- Ti2Fe3Sn2 (R3m): r2SCAN average QTAIM charge of Ti 1.21 e, average QTAIM charge of Fe -0.48 e, average QTAIM charge of Sn -0.49 e
- LuFe4Ge2 (Pnnm): r2SCAN average QTAIM charge of Lu 1.64 e, average QTAIM charge of Fe 0.03 e, average QTAIM charge of Ge -0.87 e
- TaMnAl2 (P4mm): r2SCAN average QTAIM charge of Ta 0.21 e, average QTAIM charge of Mn -1.22 e, average QTAIM charge of Al 0.50 e
- YPSe (Pnma): r2SCAN average QTAIM charge of Y 1.90 e, average QTAIM charge of P -0.62 e, average QTAIM charge of Se -1.28 e
- Zr3Ti2Cu3 (Immm): r2SCAN average QTAIM charge of Zr 0.99 e, average QTAIM charge of Ti 0.55 e, average QTAIM charge of Cu -1.36 e
- NiGaO3 (P-1): r²SCAN+U average QTAIM charge of Ni 1.48 e, average QTAIM charge of Ga 1.99 e, average QTAIM charge of O -1.16 e
- MoNi4Cu2 (Cmmm): r2SCAN average QTAIM charge of Mo 0.61 e, average QTAIM charge of Ni -0.15 e, average QTAIM charge of Cu 0.00 e
- La2Cu7Al3 (P2/m): r2SCAN average QTAIM charge of La 1.41 e, average QTAIM charge of Cu -0.73 e, average QTAIM charge of Al 0.77 e